First-principles data

Task: estimate the RPBE//r²SCAN+rVV10 result for the reaction Ru(tmm)(CO)3 → C7H5O3Ru* + H* (by C-H scission, with the H going to the surface's N; Ru(tmm)(CO)3 = tricarbonyl(trimethylenemethane)ruthenium) on clean (100)-oriented TiN surface (lateral cell area: 1.16 nm²) (remark: not checked against measurements).
Answer: reaction energy from the separated reactants to the adsorbed products 1.65 eV

Q: What does transition-state theory on HSE06-D3(BJ)//r²SCAN+rVV10 give for the reaction O-[C4H12NSi]* + Hf(OtBu)4 → O-Hf(OtBu)3* + [C4H12NSi]OtBu (Hf(OtBu)4 = tetrakis(tert-butoxo)hafnium) at a full inhibitor layer of bis(dimethylamino)dimethylsilane (bound by SiMe2(NMe2)2 + H* → SiC4H12N* + C2H7N; 2.1 per nm²) on amorphous SiO2 with 4.1 OH/nm² (A = 1.45 nm², P = 10 Pa) (remark: not checked against measurements; crowded by its periodic images; one patch of a glass that a learned potential made; the slab has a lower form; with estimated vibrations)?
A: The log10 of the rate constant from the adsorbed state in s⁻¹ at 250 °C is -20.1.

Task: estimate the LAK on r²SCAN geometries result for a Ga atom (bonded to 4 O and 1 H; to 4 O without the defect; 1.99 Å from the defect) at an O vacancy holding one H (charge -1; as H on metal; the missing O was bonded to 1 Ga and 3 Zn; nearest metals Zn at 2.0 Å, Ga at 2.0 Å, In at 2.1 Å, Zn at 2.8 Å and Ga at 2.9 Å) in amorphous phase of InGaZnO4 (3 K/ps quench) (remark: such values missed their lab check; a learned potential made the glass; metals trap two of the electrons, and in HSE06 such forms are almost never as stable as charge +1).
Answer: C_Q (e²qQ/h) of ⁷¹Ga 24.6 MHz

Q: What does scalar-relativistic ωB97M-V give for the P–Co pair (neutral atoms, isolated) (lowest-energy electronic solution found, vs. two non-interacting atoms) (remark: not checked against measurements)?
A: The interaction potential at an internuclear distance of 0.2 Å is 7738.1 eV, the interaction potential at an internuclear distance of 0.25 Å is 4902.7 eV, the interaction potential at an internuclear distance of 0.3 Å is 3200.4 eV, the interaction potential at an internuclear distance of 0.35 Å is 2172.0 eV, the interaction potential at an internuclear distance of 0.4 Å is 1514.1 eV and the interaction potential at an internuclear distance of 0.45 Å is 1084.3 eV.

Q: What does LAK on r²SCAN geometries give for a Ga atom (neighbours O at 1.83, 1.86, 1.86, 1.93 and 2.15 Å; nearest metal Zn at 2.80 Å; 2.6 Å from the defect) at interstitial H (charge +1; as a hydroxyl; nearest metals Ga at 2.6 Å, In at 2.6 Å, In at 2.6 Å, In at 3.0 Å and Zn at 3.2 Å) in amorphous multicomponent oxide with In, Ga and Zn cations in a mole ratio of 3:1:1 (remark: such values missed their lab check; a learned potential made the glass)?
A: The C_Q (e²qQ/h) of ⁷¹Ga is -19.8 MHz and the electric field gradient asymmetry parameter is 0.55.

Q: What does HSE06 on r²SCAN geometries give for an O atom (bonded to 4 In; 3.30 Å from the defect) at interstitial H (charge +1; as a hydroxyl; nearest metals Zn at 2.3 Å, Zn at 2.5 Å, Zn at 2.5 Å, In at 2.6 Å and In at 2.7 Å) in amorphous In-Ga-Zn oxide (In:Ga:Zn = 3:1:2) (remark: such values missed their lab check; a learned potential made the glass; the sign means little, as η is near 1)?
A: The C_Q (e²qQ/h) of ¹⁷O is 0.83 MHz.

Task: estimate the HSE06 ΔSCF on r²SCAN geometries result for a Zn atom (neighbours O at 2.02, 2.15, 2.18, 2.19 and 2.29 Å; H at 1.76 Å; nearest metal Ga at 3.05 Å; 1.76 Å from the defect) at interstitial H (charge -1; as H on metal; nearest metals Zn at 1.8 Å, In at 1.8 Å, Ga at 2.5 Å, Ga at 3.1 Å and In at 3.2 Å) in amorphous In-Ga-Zn oxide (In:Ga:Zn = 2:2:1) (remark: not checked against measurements; a learned potential made the glass; usually not the lowest form at this charge; without the cell's charged background, about 0.2 eV higher per unit of positive charge).
Answer: Zn 2p chemical shift in binding energy, referenced to the average of all Zn sites in the defect-free film -0.29 eV

Task: estimate the HSE06 on r²SCAN geometries result for the antiphase boundary with (110) as its boundary plane in cubic BN (F-43m, cubic) (with in-plane displacement from the ideal configuration, n-type, carrier density 10×10²⁰ cm⁻³) (remark: not checked against measurements; the cell has little or no gap).
Answer: planar fault energy 6118 mJ/m²

Task: estimate the DFT (r2SCAN) result for In2O3 (Ia-3) doped on In sites at an atomic ratio Mo/(Mo + In) = 6.25% (1.9×10²¹ cm⁻³) (neutral dopants periodically arranged on sites of symmetry -3 with 6-fold oxygen coordination, undoped lattice constants from r2SCAN, SOC omitted) (remark: not checked against measurements; another form is close in energy, and other methods may prefer it; dopant states pin the Fermi level, so the carrier count is an estimate).
Answer: doping-induced shift of the lowest majority-spin CBM sublevel 0.088 eV, spectral weight of the lowest majority-spin level of the split conduction band minimum 88 %, energy change from undoped to doped crystal for the second-lowest majority-spin sublevel of the conduction band minimum 0.581 eV and spectral weight of the second-lowest level into which the conduction band edge splits (majority spin) 9 %

Q: What does B2GP-PLYP-D3(BJ)//ωB97X-D3(BJ) give for electron-impact cracking of AlF(NH2) gas to AlF⁺ + NH2 + 2e⁻ (remark: not checked against measurements)?
A: The thermochemical threshold at 0 K is 11.94 eV.

Task: estimate the DFT (r2SCAN) result for Ta_Zr in baddeleyite (ZrO2) (lowest-energy configuration for each charge state) (remark: not checked against measurements).
Answer: (+/0) donor level above the valence band 3.88 eV, pressure coefficient of the energy separation from the VBM up to the (+1/0) level 16 meV/GPa and pressure coefficient of the energy separation from the (+1/0) level up to the CBM -16 meV/GPa

Task: estimate the r²SCAN-D4//ωB97X-D3(BJ) result for gaseous MoCp2Cl2 (name: dichlorobis(cyclopentadienyl)molybdenum) (remark: not checked against measurements).
Answer: vertical ionisation energy (VIE) 6.70 eV, ionization energy (adiabatic) 6.42 eV, vertical electron affinity 0.36 eV, adiabatic electron affinity for forming the anion as weakly bound fragments 1.56 eV and E(neutral) − E(anion) at the optimised anion geometry (weakly bound fragments) 3.06 eV

Q: What does transition-state theory on optB88-vdW//r²SCAN+rVV10 give for bis(ethylcyclopentadienyl)ruthenium adsorbed on a full inhibitor layer of butylphosphonic acid (bound by BuPO3H2 + OH* → PC4H10O3* + H2O; 4.7 per nm²) on amorphous Ta2O5 with 4.7 OH/nm² (A = 1.27 nm², P = 10 Pa) (remark: not checked against measurements; one patch of a glass that a learned potential made; the slab has a lower form; with estimated vibrations)?
A: The log10 of the fractional coverage of physisorbed or chemisorbed intact molecules in equilibrium with the gas at 250 °C, not counting reactions is -6.1.

Q: What does PBE0-D3(BJ)//ωB97X-D3(BJ) give for the gas-phase dissociative electron attachment e⁻ + AsHEt → AsEt⁻ + H (remark: not checked against measurements)?
A: The thermochemical threshold at 0 K is 2.09 eV.

Task: estimate the r²SCAN+rVV10 result for a freestanding (100)-oriented rutile TiO2 (P42/mnm) film 5 cation layers thick (before adsorption) (remark: not checked against measurements).
Answer: interlayer spacing between cation layers 1 and 2 (numbered from the surface, averaged over both faces) 2.240 Å and interlayer spacing between cation layers 2 and 3 (numbered from the surface, averaged over both faces) 2.314 Å

Task: estimate the DFT (r2SCAN) result for an O vacancy with added H near the interface of amorphous Al2O3 on amorphous SiO2 (1.2 Å into the amorphous Al2O3 from interface 1) (remark: one site in one model; a metastable level in HSE06; the passivant doesn't stay bonded at the defect; includes a wider rearrangement of the stack; its depth differs with its charge; the same calculation in HSE06 missed its lab check).
Answer: +3/+2 CTL referenced to the VBM of amorphous Al2O3 2.97 eV

Task: estimate the transition-state theory on optB88-vdW//r²SCAN+rVV10 result for the reaction HfCp(NMe2)3 → Hf(C5H5)(NMe2)2* + NMe2* (HfCp(NMe2)3 = (cyclopentadienyl)tris(dimethylamido)hafnium) on clean Ru(0001) (A = 1.01 nm², P = 10 Pa) (remark: r2SCAN+rVV10 missed its lab check on sticking probabilities; crowded by its periodic images; with estimated vibrations).
Answer: log10 of the rate constant from the adsorbed state in s⁻¹ at 250 °C 4.6

Q: What does DFT (r2SCAN) give for neutral V_Si in tetragonal tungsten silicide (WSi2) (I4/mmm, tetragonal) (Δμ_Si = 0 relative to the pure element) (remark: not checked against measurements; vacancy energies converge slowly with the cell's size in this crystal)?
A: The formation energy E_f is 1.92 eV.

Q: What does DFT (r2SCAN) give for interstitial O in amorphous In-Ga-Zn oxide (In:Ga:Zn = 2:1:1) (at a site where it rests at charge 0 as a peroxide ion, with O bonded to Zn at 2.09 Å, Zn at 2.13 Å, In at 2.36 Å, and O bonded to Ga at 1.95 Å, Zn at 2.08 Å, In at 2.36 Å, Fermi level at the conduction band minimum, against ½O2) (remark: a learned potential made the glass; not checked against measurements, and a related check on crystals missed; one site in one model)?
A: The ΔE_f (charge 0) is 0.81 eV.

Task: estimate the LAK ΔSCF on r²SCAN geometries result for a Ga atom (neighbours O at 1.80, 1.84 and 1.86 Å; H at 1.60 Å; nearest metal In at 2.83 Å; 1.6 Å from the defect) at an O vacancy holding one H (charge +1; as H on metal; the missing O was bonded to 2 Ga and 1 Zn; nearest metals Ga at 1.7 Å, Ga at 1.9 Å, Zn at 2.0 Å, In at 3.2 Å and Zn at 3.4 Å) in amorphous multicomponent oxide with In, Ga and Zn cations in a mole ratio of 1:1:2 (remark: not checked against measurements; a learned potential made the glass; without the cell's charged background, about 0.2 eV higher per unit of positive charge).
Answer: Ga 2p chemical shift in binding energy, referenced to the average of all Ga sites in the defect-free film 0.17 eV

Q: What does LAK on r²SCAN geometries give for an In atom (bonded to 5 O and 1 H; to 5 O without the defect; 2.42 Å from the defect) at interstitial H (charge -1; as H on metal; nearest metals In at 1.8 Å, In at 2.3 Å, In at 2.4 Å, Zn at 2.7 Å and In at 3.4 Å) in amorphous multicomponent oxide with In, Ga and Zn cations in a mole ratio of 5:1:3 (remark: such values missed their lab check, which had only other elements; a learned potential made the glass; usually not the lowest form at this charge; includes a lasting rearrangement of the glass)?
A: The C_Q (e²qQ/h) of ¹¹⁵In is 358 MHz.

Q: What does LAK on r²SCAN geometries give for an O atom (bonded to 1 In and 2 Zn; 3.69 Å from the defect) at an O vacancy holding one H (charge -1; as H on metal; the missing O was bonded to 3 In; nearest metals In at 1.7 Å, In at 2.1 Å, In at 2.3 Å, Ga at 3.0 Å and Zn at 3.1 Å) in amorphous multicomponent oxide with In, Ga and Zn cations in a mole ratio of 4:2:3 (remark: such values missed their lab check; a learned potential made the glass; it may ionize in a larger cell; metals trap two of the electrons, and in HSE06 such forms are almost never as stable as charge +1)?
A: The C_Q (e²qQ/h) of ¹⁷O is 4.35 MHz.

Q: What does ωB97M-V//ωB97X-D3(BJ) give for the dissociation of HfOI2⁻ into HfOI⁻ and I in the gas phase (remark: not checked against measurements)?
A: The 0 K dissociation energy is 3.77 eV.

Q: What does rev-vdW-DF2 with HSE06 band edges give for Co_i in wurtzite InN (μ_i = μ_i(pure element) for every species) (remark: an unsure finite-size correction; a lower state may be missing; not checked against measurements)?
A: The formation energy with the Fermi level at midgap is 1.48 eV and the equilibrium charge state for a mid-gap Fermi level is 2 e.